Pd3S (Cmcm), Te substituting for S, 12.5% Te / DFT (PBEsol) / D(E) averaged from about 0.4 eV below to about 0.4 eV above E_F: 0.548 states/eV per atom
ZrTi4VN6 (P1), neutral V-on-Ti antisite (site 4 of 4), 36-atom cell / hybrid DFT (HSE06) / D(E) averaged from about 0.4 eV below to about 0.4 eV above E_F: 0.282 states/eV per atom
Sc2Ni6B (Fm-3m, no. 225) / DFT (PBEsol) (remark: doubtful: the average over energy may be far from the value at the Fermi level itself, and can even change the other way) / D(E) averaged from about 0.4 eV below to about 0.4 eV above E_F: 0.481 states/eV per atom
Y6RhZn (C2/m, no. 12), Al replacing Zn, 1 in every 4 substituted / HISS / D(E) averaged from about 0.4 eV below to about 0.4 eV above E_F: 0.809 states/eV per atom
La6In2Al (P31m), neutral Al-on-In antisite, 27-atom cell / AM05 / D(E) averaged from about 0.4 eV below to about 0.4 eV above E_F: 1.287 states/eV per atom
MnFe4Ni2Ga (Amm2) / DFT (PBEsol) (remark: doubtful) / D(E) averaged from about 0.4 eV below to about 0.4 eV above E_F: 0.918 states/eV per atom / spin polarization around the Fermi energy: -17.65 % / shear modulus (VRH average): 85.33 GPa / VRH-averaged elastic modulus E: 222.3 GPa / highest zone-center phonon frequency of the computed cell: 304.5 1/cm / largest local magnetic moment (spin contribution): 2.591 Bohr magnetons
Y6P3TeSe2 (P-1, no. 2) / DFT (LDA) / D(E) averaged from about 0.4 eV below to about 0.4 eV above E_F: 0.331 states/eV per atom
Gd3Ni3Al2Ga (Amm2) / WC / D(E) averaged from about 0.4 eV below to about 0.4 eV above E_F: 0.729 states/eV per atom / spin polarization around the Fermi energy: -1.26 % / largest local magnetic moment (spin contribution): 6.974 Bohr magnetons
La5YIn6 (C2/m), neutral La vacancy (site 1 of 3), 24-atom cell / hybrid DFT (HSE06) / D(E) averaged from about 0.4 eV below to about 0.4 eV above E_F: 0.589 states/eV per atom
Y4AsTe3 (Cmmm, no. 65), Ga replacing As, 1 in every 4 substituted / DFT (r2SCAN) / D(E) averaged from about 0.4 eV below to about 0.4 eV above E_F: 0.406 states/eV per atom
Sc3Ti3Zn7 (R3m, no. 160) / DFT (r2SCAN) / D(E) averaged from about 0.4 eV below to about 0.4 eV above E_F: 0.863 states/eV per atom / spin polarization around the Fermi energy: 1.61 % / largest local magnetic moment (spin contribution): 1.634 Bohr magnetons
Ag4SnSe5 (I4/m, no. 87), neutral Se on the Ag site, calculated in a cell of 40 atoms / DFT (r2SCAN) / D(E) averaged from about 0.4 eV below to about 0.4 eV above E_F: 0.401 states/eV per atom
Pd2CuAl4 (P4/mmm, no. 123), Cd replacing Al, 1 in every 16 substituted / hybrid DFT (HSE06) / D(E) averaged from about 0.4 eV below to about 0.4 eV above E_F: 0.263 states/eV per atom
YSb4Te7 (P-3m1), Bi substituting for Sb (3-fold site), 1 in 12 / rVV10 / D(E) averaged from about 0.4 eV below to about 0.4 eV above E_F: 0.432 states/eV per atom
IrAg2CuAl4 (P3m1, no. 156) / hybrid DFT (HSE06) / D(E) averaged from about 0.4 eV below to about 0.4 eV above E_F: 0.209 states/eV per atom
PtCuAl2 (Fm-3m, no. 225), neutral missing Pt atom, calculated in a cell of 32 atoms / hybrid DFT (HSE06) / D(E) averaged from about 0.4 eV below to about 0.4 eV above E_F: 0.188 states/eV per atom
Cr2GaC MAX phase, Pb replacing Ga, 12.5% Pb substitution / DFT (PBEsol) / D(E) averaged from about 0.4 eV below to about 0.4 eV above E_F: 0.909 states/eV per atom / spin polarization around the Fermi energy: 0.34 % / largest local magnetic moment (spin contribution): 0.582 Bohr magnetons
Cu3Au-type TiPt3, Zn replacing Ti, 1 in every 8 substituted / r2SCAN+SOC (remark: doubtful) / D(E) averaged from about 0.4 eV below to about 0.4 eV above E_F: 0.400 states/eV per atom
Ti2Co (Fd-3m, no. 227), W replacing Ti (6-fold site), 1 in every 16 substituted / r2SCAN+SOC / D(E) averaged from about 0.4 eV below to about 0.4 eV above E_F: 1.129 states/eV per atom
Ge5Si2C9 (Pm, no. 6), Li replacing Si (next to 1 C), 12.5% Li substitution / DFT (PBEsol) / D(E) averaged from about 0.4 eV below to about 0.4 eV above E_F: 0.162 states/eV per atom
InGa4AsSb4 (R3m) / HSE12s / D(E) averaged from about 0.4 eV below to about 0.4 eV above E_F: 0.034 states/eV per atom
W2TiMoTe8 (P3m1, no. 156), As replacing Te (site 8 of 8), 1 in every 24 substituted / DFT (LDA) / D(E) averaged from about 0.4 eV below to about 0.4 eV above E_F: 0.373 states/eV per atom
V (Im-3m, no. 229) / DFT (PBEsol) / D(E) averaged from about 0.4 eV below to about 0.4 eV above E_F: 1.636 states/eV per atom
MoPt2-type WPt2, Ag replacing W, 1 in every 9 substituted / r2SCAN+rVV10 / D(E) averaged from about 0.4 eV below to about 0.4 eV above E_F: 0.544 states/eV per atom
Mn3FeAu8Zn4 (Pm-3m, no. 221) / DFT (PBEsol) / D(E) averaged from about 0.4 eV below to about 0.4 eV above E_F: 0.492 states/eV per atom / spin polarization around the Fermi energy: -40.53 % / largest local magnetic moment (spin contribution): 3.726 Bohr magnetons / magneto-crystalline anisotropy energy per atom (positive values indicate an easy axis): 0.000 meV per atom / K_u: 0.000 MJ/m³ / orbital part of the moment on the most strongly magnetic element: -0.020 Bohr magnetons
AgSb3 (R-3m, no. 166), neutral missing Ag atom, calculated in a cell of 52 atoms / HISS / D(E) averaged from about 0.4 eV below to about 0.4 eV above E_F: 0.426 states/eV per atom
Pd5AuIn4 (P4/mmm, no. 123), neutral missing Pd atom (next to 4 Au, 4 In and 6 Pd), calculated in a cell of 40 atoms / N12 / D(E) averaged from about 0.4 eV below to about 0.4 eV above E_F: 0.344 states/eV per atom
Ti3IrRhIn3 (P3, no. 143) / HSEsol / D(E) averaged from about 0.4 eV below to about 0.4 eV above E_F: 0.304 states/eV per atom
PtAgCu6 (P4/mmm, no. 123) / HSEsol / D(E) averaged from about 0.4 eV below to about 0.4 eV above E_F: 0.180 states/eV per atom
TiMo3Se2Te6 (P3m1, no. 156), neutral missing Mo atom (site 3 of 3), calculated in a cell of 36 atoms / r2SCAN+rVV10 / D(E) averaged from about 0.4 eV below to about 0.4 eV above E_F: 0.436 states/eV per atom
WMoRu5Co (Amm2), neutral W-on-Co antisite, 32-atom cell / DFT (PBEsol) / D(E) averaged from about 0.4 eV below to about 0.4 eV above E_F: 0.914 states/eV per atom
TiMnRuSn (F-43m) / DFT (r2SCAN) (remark: doubtful: the cell isn't fully relaxed) / D(E) averaged from about 0.4 eV below to about 0.4 eV above E_F: 0.913 states/eV per atom / spin polarization around the Fermi energy: -26.81 % / largest local magnetic moment (spin contribution): 3.317 Bohr magnetons